With DFT-r2SCAN, we obtain for ilmenite-type GeMgO3 (uniaxial strain ∥ [0001]: +1%, transverse dimensions constant) an energy relative to the unstrained cell of 0.761 meV/atom and a uniaxial stress, positive in tension of 3.073 GPa.
With DFT-PBEsol, we obtain for Cu2LaLuO2Se2 in P4mm, No. 99 (uniaxial strain ∥ [100]: -2.4%, transverse dimensions constant) an energy relative to the unstrained cell of 5.566 meV/atom and a uniaxial stress, positive in tension of -4.618 GPa.
Calculations on sodium tantalum bismuth oxide (Na2TaBiO6) in R3, No. 146 (+1.6% equibiaxial strain in (10-10), other strain components zero) with MACE-MPA-0 (machine-learned potential) yield an energy relative to the unstrained cell of 5.392 meV/atom and a mean in-plane stress, positive in tension of 3.972 GPa.
With rVV10, we obtain for InSbSe3 in Cmc21 (+1.5% uniaxial strain along [100]) an energy relative to the unstrained cell of 1.103 meV/atom and a uniaxial stress, positive in tension of 0.834 GPa.
Calculations on beta-InSe in P63/mmc, No. 194 (uniaxially strained by +2% along [1-100]) with r2SCAN+D3(BJ) yield an energy relative to the unstrained cell of 2.187 meV/atom and a uniaxial stress, positive in tension of 1.177 GPa.
Calculations on AsBrSr2 in R-3m, No. 166 (+3.6% equibiaxial strain in (0001), other strain components zero) with WC yield an energy relative to the unstrained cell of 20.37 meV/atom and a mean in-plane stress, positive in tension of 2.619 GPa.
Calculations on tantalum ruthenium silicide (TaRu5Si4) in P4/mmm, No. 123 ((110)-plane biaxial strain: +0.75%) with DFT-HSE06 (remark: doubtful) yield an energy relative to the unstrained cell of 1.325 meV/atom.
Calculations on HLaS2 in P21/m, No. 11 (uniaxially strained by -2% along [100]) with DFT-r2SCAN yield an energy relative to the unstrained cell of 1.790 meV/atom and a uniaxial stress, positive in tension of -1.264 GPa.
Calculations on strontium lutetium tungsten oxide (Sr2LuWO6) in C2/m, No. 12 (shear strain of +6.75% between the [100] and [010] directions) with PET-OMAD-S (machine-learned potential) yield an energy relative to the unstrained cell of 6.181 meV/atom and a shear stress of 2.553 GPa.
With DFT-PBEsol, we obtain for MgO3Si post-perovskite (uniaxially strained by -1% along [010]) an energy relative to the unstrained cell of 1.103 meV/atom and a uniaxial stress, positive in tension of -3.881 GPa.
Calculations on PtS3Se3Sn2 in P3m1, No. 156 (uniaxial strain ∥ [0001]: +2.4%, transverse dimensions constant) with PET-OMat-S+D3(BJ) (machine-learned potential) yield an energy relative to the unstrained cell of 1.346 meV/atom and a uniaxial stress, positive in tension of 0.722 GPa.
Calculations on scandium selenide (Sc2Se3) in Immm, No. 71 (uniaxially strained by +0.5% along [010]) with LAK yield an energy relative to the unstrained cell of 0.184 meV/atom and a uniaxial stress, positive in tension of 0.647 GPa.
With N12, we obtain for InAlP2 in P3m1 (+1.5% biaxial strain in the (0001) plane) an energy relative to the unstrained cell of 5.202 meV/atom and a mean in-plane stress, positive in tension of 2.491 GPa.
Calculations on CdGeP2 chalcopyrite ((110)-plane biaxial strain: -3%) with DFT (LDA) yield an energy relative to the unstrained cell of 18.54 meV/atom and a mean in-plane stress, positive in tension of -4.583 GPa.
With DFT-r2SCAN, we obtain for indium gallium nitride (InGaN2) in P3m1, No. 156 (uniaxial strain ∥ [0001]: -3%, transverse dimensions constant) an energy relative to the unstrained cell of 12.80 meV/atom and a uniaxial stress, positive in tension of -9.800 GPa.
With DFT-PBEsol, we obtain for gallium aluminum arsenide (GaAlAs2) in P3m1, No. 156 ((0001)-plane biaxial strain: +0.5%) an energy relative to the unstrained cell of 0.480 meV/atom and a mean in-plane stress, positive in tension of 0.800 GPa.